Calculated properties

* VO (P42/mmc): r2SCAN+U largest atomic moment 1.80 μB, magnetisation 0.00 T, lead of parallel spins over the best other order -124.1 meV per magnetic atom
* NbZrN3 (R3c): r²SCAN energy of formation -1.37 eV/atom